HfS$_2$Se$_2$V, neutral vacancy on the hafnium sublattice in a sheet, 36 atoms/cell by DFT (PBEsol) => work function 5.65 eV
Y2Pt4Ga3Si in C222, In substituting for Ga (4-fold site), 1 in 9 by HSE12s => density of states within about 0.4 eV of the Fermi level 0.326 states/eV per atom
Zr3Zn2O in P4132, (001) surface, 5.4 Å film by DFT (PBEsol) => work function 3.50 eV
BaPdZn$_2$ in Cmcm by MACE-MPA-0 (machine-learned potential) => energy of formation -0.45 eV/atom
(010) S$_2$Sc$_2$Te surface in Immm, 5.1 Å thick film by HSE06 hybrid DFT => surface energy 0.31 J/m2
(110) CrFeSi surface in F-43m, 5.6 Å thick film by DFT-LDA (remark: doubtful) => work function 4.98 eV
Al$_2$Ga$_3$P$_6$Sc in C222 by r2SCAN meta-GGA => hole mass (harmonic mean over directions) 0.530 m_e, energy of mixing from Ga2AlP3 and Sc2AlP3 in the C222 structure 34.17 meV/atom
Ag$_2$AlGaSe$_8$Zn$_4$ in Amm2 by r2SCAN+D3(BJ) => mean electron mass 0.12 m_e
AsB$_2$N in C2, 2D sheet, 1-layer slab by r2SCAN+D3(BJ) => cleavage energy 0.08 J/m2
ZrMoS4 in P-3m1, neutral S interstitial, 48-atom cell, from the pure elements by r2SCAN meta-GGA (remark: doubtful: it includes the strain energy of another functional's geometry) => defect formation energy 1.89 eV
HgSe, 2D sheet by HSE03 => electron affinity 3.86 eV
(110) CoPt$_4$V$_5$ surface in P4/mmm, 3.8 Å thick film by r2SCAN+rVV10 => work function 4.73 eV